Simulation summary

gas-phase formation of GaClF₂ and SiCl₃F from GaF₃ and SiCl₄ via ligand exchange by ωB97X-D3(BJ) → r(Ga–F) of the reacting bond in the first reactant 1.73 Å, MBO of the reacting Ga–F bond in reactant 1 1.06, Ga partial charge in the first reactant (Hirshfeld scheme) 0.83 e, reacting Si-Cl bond distance in reactant 2 2.02 Å, Mayer bond order of the reacting Si-Cl bond in the second reactant 1.25, Si Hirshfeld charge (reactant 2) 0.34 e